amorphous Ga-Zn mixed oxide with a molar Ga-to-Zn ratio of 5:1, Ga atom (bonded to 4 O; to 5 O without the defect; 2.41 Å from the defect) at an O vacancy (charge +2; the missing O was bonded to 3 Ga; nearest metals Ga at 2.2 Å, Ga at 2.4 Å, Ga at 2.5 Å, Ga at 2.5 Å and Ga at 2.8 Å) / r²SCAN (remark: such values missed their lab check; a learned potential made the glass; includes a lasting rearrangement of the glass) / ⁷¹Ga quadrupole coupling C_Q (eQV_zz/h): 12.0 MHz / quadrupolar asymmetry parameter η_Q: 0.86
Ga2O3 in the amorphous state, Ga atom (neighbours O at 1.90, 1.92, 1.95 and 2.07 Å; H at 1.60 Å; nearest metal Ga at 2.95 Å; 1.6 Å from the defect) at interstitial H (charge -1; as H on metal; nearest metals Ga at 1.6 Å, Ga at 2.3 Å, Ga at 3.0 Å, Ga at 3.1 Å and Ga at 3.2 Å) / LAK on r²SCAN geometries (remark: such values missed their lab check; a learned potential made the glass; usually not the lowest form at this charge) / ⁷¹Ga quadrupole coupling C_Q (eQV_zz/h): -19.3 MHz / quadrupolar asymmetry parameter η_Q: 0.65
amorphous In-Ga mixed oxide with a molar In-to-Ga ratio of 1:2, Ga atom (bonded to 4 O; 3.79 Å from the defect) at an O vacancy (charge +2; the missing O was bonded to 1 In and 2 Ga; nearest metals Ga at 1.8 Å, In at 2.1 Å, Ga at 2.6 Å, Ga at 3.2 Å and In at 3.3 Å) / LAK on r²SCAN geometries (remark: such values missed their lab check; a learned potential made the glass; includes a lasting rearrangement of the glass) / ⁷¹Ga quadrupole coupling C_Q (eQV_zz/h): 10.0 MHz
non-crystalline In–Ga–Zn oxide with [In]:[Ga]:[Zn] = 1:3:2, Ga atom (bonded to 4 O; 2.90 Å from the defect) at interstitial H (charge +1; as a hydroxyl; nearest metals Ga at 2.3 Å, Zn at 2.4 Å, Zn at 2.5 Å, Zn at 2.7 Å and Ga at 2.9 Å) / r²SCAN (remark: such values missed their lab check; a learned potential made the glass; includes a lasting rearrangement of the glass; the sign means little, as η is near 1) / ⁷¹Ga quadrupole coupling C_Q (eQV_zz/h): 18.3 MHz / quadrupolar asymmetry parameter η_Q: 0.90